{"formula": "monoclinic Ni12OsTa7Te12", "sg": "P2/m, no. 10", "xc": "r2SCAN+rVV10", "V/N [Å^3/atom]": 19.5}
{"formula": "NiAl2O3(O2)", "sg": "C2/c", "xc": "r2SCAN+U", "maximum local magnetic moment [μ_B]": 1.68, "energetic preference for ferromagnetism over the lowest-lying alternative ordering [meV per magnetic atom]": -11}
{"formula": "orthorhombic LaCoInO5", "sg": "Pmmm, no. 47", "xc": "r2SCAN+U", "remark": "the magnetic order is undecided", "net spin moment [μ_B/atom]": 0.00}
{"formula": "orthorhombic CdZn2TeSe2", "sg": "Cmc21, no. 36", "xc": "r2SCAN+rVV10", "heat of formation [eV atom⁻¹]": -0.69}